Pu2MgCs2S6 (C2/m) by r2SCAN+rVV10 -> me* 14.00 m0
ZnPtBaGe2 (I-4m2) by r2SCAN -> ρλ along the worst axis 21.1 ×10⁻¹⁶ Ω m²
Tl2OsCl6 (I4/mmm) by r2SCAN+rVV10 shifted to the HSE06 gap -> n⊥c (λ = 589 nm) 2.26, real part of the refractive index for E ∥ c at 589 nm 2.51
AlAuTi4N2 (P-6m2) by r2SCAN -> interband contribution to ε2 at 0.5 eV 51, interband contribution to ε2 at 0.75 eV 57, interband contribution to ε2 at 1 eV 44, interband contribution to ε2 at 1.25 eV 35, interband contribution to ε2 at 1.5 eV 33, interband contribution to ε2 at 2 eV 18
Fe2Na2Br7 (P1) by r2SCAN+U+rVV10 -> formation energy from the elements -1.05 eV per atom
Pd5SrAs3 (Cmcm) by r2SCAN -> CIELAB lightness L* 78, CIE a* 3, CIELAB yellow-blue coordinate b* 6, C*ab 7
In2PbNaBr5 (Cmc21) by r2SCAN+rVV10 -> formation energy from the elements -1.03 eV per atom
V5O4(BO3)2 (P21212) by r2SCAN+U -> formation energy from the elements -2.52 eV per atom